Simulation summary

## Sn2Ge2Se3Te [Pm], +1.6% axial strain in the [010] direction
GLLB-SC results
hole effective mass (harmonic mean over directions): 0.271 m₀